Within HSE06 hybrid DFT, the vacancy-magnesium pair (VO–MgHf) in ordered Hf0.5Zr0.5O2 [Pc] (polar orthorhombic phase, Hf and Zr in alternate (001) planes, charge +1, spin 1/2, on the O site with 2 Hf and 1 Zr at a mean 2.11 Å, about C1 symmetry, nucleus: O with 2 Hf at 2.15 to 2.22 Å and 2 Zr at 2.20 to 2.22 Å, 2.73 Å from the atom with the most spin) (remark: this charge is never the stable one) is found to have an isotropic ¹⁷O hyperfine coupling a of -3.01 MHz, an axial ¹⁷O hyperfine coupling b (A∥ = a + 2b) of -3.85 MHz, a quadrupole coupling eQVzz/h of ¹⁷O of -1.62 MHz, a field-gradient asymmetry η of 0.38, a net spin on the atom (in its Voronoi cell) of 0.019 electrons and a net s spin on the atom (in its PAW sphere) of 0.001 electrons.
Dissolved Sn in ZrB2 [P6/mmm] (rich limits set by the pure elements or spontaneous vacancies, ignoring other compounds) was studied in RPBE on r2SCAN geometries (remark: the same calculation in r2SCAN missed its lab check; may not be converged with the cell's size; this route is in doubt), where its equilibrium activation energy of diffusion by Zr vacancies, from its most stable site (Zr-rich) equals 10.51 eV and its equilibrium activation energy of diffusion by Zr vacancies, from its most stable site (B-rich) equals 6.50 eV.
the gas-phase protolysis Ir(EtCp)(CO)2 + HCl → IrCl(CO)2 + EtCpH (EtCpH: 1-ethylcyclopentadiene) was studied in ωB97M-V//ωB97X-D3(BJ) (remark: this method missed its lab check on transition metals' reaction enthalpies), where its reaction enthalpy at 298 K equals 107.4 kJ/mol, its Gibbs energy of reaction at 100 °C and 1 bar equals 89.9 kJ/mol, its Gibbs energy of reaction at 200 °C and 1 bar equals 85.1 kJ/mol, its Gibbs energy of reaction at 300 °C and 1 bar equals 80.5 kJ/mol and its Gibbs energy of reaction at 400 °C and 1 bar equals 76.0 kJ/mol.
Within GGA-PBEsol, the band of the O-H stretch of weakly hydrogen-bonded OH bonded to Si (the lower in wavenumber of 2 such; one mode per cell) at the reacting site before the step O-H* + Si(nPr)Cl3 → O-Si(nPr)Cl2* + HCl on OH-terminated α-cristobalite SiO2(101) with 4.9 single Si-OH groups per nm² (1.6 nm² per periodic cell) (remark: not checked against measurements) is found to have an infrared intensity (per cell, field normal to the surface) of 15 km/mol.
the reactant complex of the gas-phase protolysis SiF4 + HN(CH3)2 → SiF3N(CH3)2 + HF (singlet) was studied in ωB97M-V//ωB97X-D3(BJ) (remark: not checked against measurements), where its enthalpy at 298 K relative to the separated reactants equals -56.4 kJ/mol.
Within r2SCAN meta-GGA, a Ga atom (bonded to 4 O; 3.06 Å from the defect) at interstitial H (charge +1; as a hydroxyl; nearest metals Ga at 2.4 Å, Ga at 2.5 Å, Ga at 3.0 Å, Ga at 3.1 Å and Ga at 3.2 Å) in Ga2O3 (amorphous) (remark: such values missed their lab check; a learned potential made the glass) is found to have a quadrupole coupling C_Q of ⁷¹Ga of -15.0 MHz and a field-gradient asymmetry η of 0.28.
Within PBEsol on HSE06 geometries, the silicon-oxygen pair (SiB–ON) in hexagonal boron nitride (at the measured lattice, charge -1, spin 1/2, about C1 symmetry, nucleus: N with 3 B at 1.42 to 1.52 Å, 3.12 Å from the atom with the most spin) (remark: this charge is never the stable one) is found to have an isotropic ¹⁴N hyperfine coupling a of 8.64 MHz, an axial ¹⁴N hyperfine coupling b (A∥ = a + 2b) of 1.21 MHz, a quadrupole coupling eQVzz/h of ¹⁴N of -0.57 MHz and a net spin on the atom (in its Voronoi cell) of 0.028 electrons.
Within rev-vdW-DF2, a 2-atom iron nucleus on the surface of monolayer WS2 (unreacted with the surface) (remark: the same calculation in r2SCAN+rVV10 missed its lab check; rests on an intact structure that is metastable against reacting with the surface) is found to have an energy of the heaped or upright form less the flat-lying form of 0.30 eV.
an O vacancy in amorphous In-Si oxide (In:Si = 5:1) (mean over sites) was studied in HSE06 hybrid DFT (remark: a learned potential made the glass; probably too shallow; leaves out levels buried in the valence band, so may be too shallow; some of its traps are shallow in r2SCAN, and may ionise in a larger cell), where its filled Kohn-Sham defect level relative to the conduction band minimum (charge 0) equals -1.23 eV.
Within PBE0-D3(BJ) on r2SCAN+rVV10 geometries, one H2O molecule in amorphous Nb2O5 (at one cell's lowest site, centred 1.66 Å from the nearest atom of the undisturbed glass, closest contact H to O 1.54 Å) (remark: not checked against measurements; a learned potential made the glass; bonds of the glass change; for the intact gas, which may also react with the glass; counted from a lower form of the glass) is found to have a solution energy (from the free gas, negative if bound) of -0.99 eV.
the Σ3 symmetric tilt grain boundary in fcc Ir with boundary plane (112) and tilt axis [1-10] (tensile loading along the GB normal, 0 K, lateral cell constrained, 32 sites, minimum in-plane width 2.7 Å, GBs 13 Å apart) was studied in r2SCAN meta-GGA (remark: not checked against measurements), where its change in the ideal tensile strength from the perfect crystal's (that being pulled the same way in its smallest cell) equals -28.0 %.
solid C3H9B3Cl9N3Si3 (SMILES Cl[Si](Cl)(Cl)CB1NB(C[Si](Cl)(Cl)Cl)NB(C[Si](Cl)(Cl)Cl)N1) (molecular solid crystallizing in R3c, primitive cell containing 2 formula units) was studied in r2SCAN+rVV10//rev-vdW-DF2 (remark: the same calculation in rev-vdW-DF2 missed its lab check on differences between like compounds), where its static sublimation energy (no vibrations) equals 154.8 kJ/mol and its sublimation enthalpy at 298 K equals 150.5 kJ/mol.